Computed values

According to rev-vdW-DF2//r2SCAN+rVV10, the reaction Si(nPr)(OMe)3 → C6H15O3Si* + H* (by C-H scission; Si(nPr)(OMe)3 = trimethoxy(propyl)silane) on Pt(111) (clean surface) (1.07 nm² cell) (remark: r2SCAN+rVV10 missed its lab check on barriers; its electronic state is in doubt) has an activation barrier (from the adsorbed state) of 0.82 eV and a transition-state energy (relative to the separated reactants) of -0.26 eV.

According to RPBE//r2SCAN+rVV10, the reaction CH3* + H* → CH4(g) (recombinative desorption) at two neighbouring rebonded atoms at a step's foot (Si-CH3 and Si-H) on otherwise H-covered Si(001)-(2×1) with SB steps (rebonded) (4.73 nm² cell) (remark: r2SCAN+rVV10 missed its lab check on barriers; a state with two lone dangling bonds may have a lower, spin-polarized form) has an activation barrier of 2.90 eV and a reverse barrier (from the adsorbed products) of 1.10 eV.